First-principles data

r2SCAN meta-GGA run on LaAu3Ga2 [C2/m] finished: lanthanum 5d density of states at the Fermi energy per eV per lanthanum atom = 0.75, lanthanum 4f density of states at the Fermi energy per eV per lanthanum atom = 0.10, gold 5d density of states at the Fermi energy per eV per gold atom = 0.10, gallium 4s density of states at the Fermi energy per eV per gallium atom = 0.051, gallium 4p density of states at the Fermi energy per eV per gallium atom = 0.50